DFT results

hybrid DFT (HSE06) gives SnMnLa2O6 in R-3, No. 148 a computed direct band gap of 3.46 eV and a computed band gap with SOC of 3.46 eV.

DFT (r2SCAN) gives Ga2ZrSc in Amm2, No. 38 an unscreened Drude plasma frequency ħω_p of 3.53 eV, a lowest principal unscreened plasma frequency of 2.43 eV, a position of the lowest plasmon resonance of 15.19 eV, an absorptance averaged over the solar spectrum in the opaque limit of 49 %, a visible transmittance T_vis at a film thickness of 10 nm of 36 % and a bandwidth of hyperbolic dispersion of 0.00 eV.

DFT (r2SCAN) predicts that CuPt6Co in P4/mmm, No. 123 has a n(Co 3d) per atom summed over filled states of 7.5, a DOS-weighted average of E − EF over occupied Co 3d states of -2.93 eV, a n(Pt 5d) per atom summed over filled states of 9.0, a DOS-weighted average of E − EF over occupied Pt 5d states of -3.56 eV, a n(Cu 3d) per atom summed over filled states of 9.7 and a DOS-weighted average of E − EF over occupied Cu 3d states of -2.33 eV.

DFT (r2SCAN) predicts that Mn4MoV3 in Pmmm, No. 47 has a principal EFG component Vzz at the Mo site of -1.59 ×10²¹ V/m², an electric field gradient asymmetry η at the molybdenum nucleus of 0.53, a magnitude of CQ(Mo) of 0.847 MHz and a highest Mo NQR frequency of 0.242 MHz.

hybrid DFT (HSE06) predicts that V4O3F9 in P1 has a computed energy band gap of 2.15 eV.

r2SCAN+rVV10 predicts that HgSbAs in R3m, No. 160 has a DOS(EF) of 0.18 per eV per atom.

DFT (r2SCAN) predicts that SnPtPd4 in Cmmm, No. 65 has a ⟨V_Bader⟩(Pd) of 15.5 Å^3, a ⟨V_Bader⟩(Pt) of 17.8 Å^3 and a ⟨V_Bader⟩(Sn) of 14.5 Å^3.

DFT (r2SCAN) gives tribarium tungstate in P1, No. 1 a nearest-neighbour W–O distance of 1.85 angstrom and a nearest-neighbour Ba–O distance of 2.50 angstrom.

DFT (r2SCAN) gives Co2YSb2 in P4/nmm, No. 129 a net spin moment μS from a spin-orbit calculation of 0.80 μB per formula unit.

DFT (r2SCAN) predicts that TlRbO2 in R-3m, No. 166 has a mn* parallel to the (001) plane of 0.30 mₑ and an electron effective mass along c of 0.37 mₑ.

DFT (r2SCAN) gives InCoHf2 in C2/m, No. 12 an average interband ε₂ between 800 and 2500 nm of 36.

DFT (r2SCAN) predicts that Zn16RuLa2 in R3m, No. 160 has a DOS(EF) of 0.40 per eV per atom.